Simulation summary

compound	method	remark	barrier along the proposed path, relative to the gas-phase reactant [eV]
decomposition of surface-bound Al(CH₃)Br₂ to surface-bound Al(CH₃)Br and bromine adatom on Mo(321)	rev-vdW-DF2	this method missed its lab check; no saddle, as the path falls straight to the products; a reactant or product has no intact minimum; further bonds break past the saddle	-3.30